Computed values

According to HSE12s, ScTiIr intermetallic (space group #62) has a DOS near E_F (about ±0.4 eV) of 0.752 states/eV per atom.

At the OFR2 level, YScPd (space group P31m) shows a DOS near E_F (about ±0.4 eV) of 1.059 states/eV per atom.